We ran transition-state theory on r2SCAN+rVV10 on one Xe atom in amorphous SiO2 of low density (at one cell's bottleneck, in a ring of 8 Si and 8 O atoms, centred 2.7 Å from the nearest atom of the undisturbed glass, closest contact Xe to O 3.03 Å) (remark: not checked against measurements; the glass is a bond-switching model; may hold only below about 10^4 Pa; uncertain by an order of magnitude or more; a real film may be far more permeable) and found that its log₁₀ gas permeability in mol·m/(m²·s·Pa), that cell, dilute limit, 25 °C is -21.3.

We ran transition-state theory on rev-vdW-DF2 on r2SCAN+rVV10 geometries on one Cl2 molecule in amorphous SiOCN with 11% H (modelled as Si40O40N18C10H14) (remark: not checked against measurements; the glass is a bond-switching model; may hold only below about 10^4 Pa; for the intact gas, which may also react with the glass; may be too low, as a cell with no path isn't counted; uncertain by an order of magnitude or more; a real film may be far more permeable) and found that its decadic logarithm of the gas permeability coefficient in mol/(m s Pa), low-concentration limit, 25 °C, median of 2 model cells is -26.3.